Calculated properties

| Compound | Space group | System | Functional | Remark | Result |
|---|---|---|---|---|---|
| C$_{20}$H$_{10}$N$_{2}$ | P-1, No. 2 | 4.5 GPa | rVV10 | doubtful: the cell isn't fully relaxed | calculated lowest direct band-gap energy E$_{dir}$ 0.605 eV |
| Cu$_{7}$Ag$_{2}$ | P-31m, No. 162 | [0001]–[1-100] shear strain: +3% | GGA-PBEsol | - | E$_{strain}$ 1.872 meV/atom; tangential stress 1.498 GPa |
| NiNa$_{2}$Mn$_{2}$O$_{6}$ | R3, No. 146 | - | r²SCAN | doubtful | direction-averaged hole mass m$_{h}$ (harmonic mean) 6.044 m0 |
| PdPtAuZn | I4/mmm, No. 139 | - | AM05 | - | calculated band-gap energy 0.00 eV |
| Ca$_{3}$ZnO | Pm-3m, No. 221 | +2% biaxial strain parallel to (110) | MACE-MPA-0 (machine-learned potential) | - | E$_{strain}$ 5.569 meV/atom; average in-plane normal stress (+ tensile, − compressive) 1.908 GPa |
| SiSSe | P2$_{1}$/c, No. 14 | [001] axis strained uniaxially by +2% | LC-ωPBE | - | calculated band-gap energy 8.88 eV |
| Mg$_{2}$SnSiN$_{4}$ | I-4, No. 82 | - | r²SCAN | - | a 4.701 Å; unit-cell parameter c 8.817 Å; mass density 4.285 g/cm³; mean nearest-neighbor separation 1.882 Å; shortest bond length from Mg to its first coordination sphere 2.073 Å; maximum first-shell Mg–neighbour separation r$_{max}$ 2.116 Å |
| Al$_{2}$PAs | P1, No. 1 | - | HSE06 | - | mass density 3.070 g/cm³; mean nearest-neighbor separation 2.391 Å; a 6.823 Å; length of lattice vector b 6.824 Å; unit-cell parameter c 7.880 Å |